Calculated properties

CaIn3 (I4/mmm) by r2SCAN => ρλ along the worst axis 12.1 ×10⁻¹⁶ Ω m²
bismuth niobate (No. 88) by r2SCAN => ΔE_hull 25 meV atom⁻¹, cohesive energy 5.63 eV per atom, theoretical density 7.56 g/cc, heat of formation with spin-orbit effects included -2.185 eV per atom; vs experiment: BiNbO4 (phase not stated): density = 7.297 g/cm³ (from XRD lattice parameters)